Calculated properties

Within LAK on r2SCAN geometries, an In atom (bonded to 6 O; 3.62 Å from the defect) at interstitial H (charge -1; as H on metal; nearest metals Zn at 1.7 Å, In at 1.8 Å, In at 2.8 Å, Ga at 3.3 Å and Zn at 3.5 Å) in InGaZnO4 (amorphous, quench rate = 3 K/ps) (remark: such values missed their lab check, which had only other elements; a learned potential made the glass; usually not the lowest form at this charge) is found to have a ¹¹⁵In nuclear quadrupole coupling constant (C_Q) of -174 MHz. Within HSE06 on r2SCAN geometries, an In atom (bonded to 5 O; 3.39 Å from the defect) at interstitial H (charge +1; as a hydroxyl; nearest metals Ga at 2.4 Å, Zn at 2.5 Å, In at 2.5 Å, Zn at 2.7 Å and In at 2.7 Å) in amorphous In-Ga-Zn oxide (In:Ga:Zn = 4:2:3) (remark: such values missed their lab check, which had only other elements; a learned potential made the glass) is found to have a ¹¹⁵In nuclear quadrupole coupling constant (C_Q) of 215 MHz.